Simulation summary

Task: estimate the r2SCAN+rVV10 result for a surface F atom (bonded to 2 Al; 1.4 Å below the adsorbate-free surface's top heavy atom) beside reacted HfCl4 (split into Cl3Hf (on F) and Cl (on Al)) on fluorinated α-Al₂O₃(11̄02) (terminal F 8.2 per nm², bridging F 8.2 per nm²) (coverage 0.82 × 10¹⁴ cm⁻²) (remark: the surface is metastable, as it has a lower form; other products may be lower).
Answer: smallest bonded F–Al distance 1.82 Å and largest bond length d(F–Al) 1.85 Å